DFT results

Formula  Case  Theory  Remark  per-cell infrared absorption intensity summed over x and y in the surface plane [km/mol]
clean Si(001)-2×1  band of the umbrella of CH3 bonded to Si (one mode per cell) at the reacting site after the step SiH3CH3(g) → SiH2CH3* + H* (at the two atoms of one dimer (bare Si and bare Si)), 2.4 nm² cell  DFT (PBEsol)  not checked against measurements; the product may have lower forms; rough, from few k-points  3.0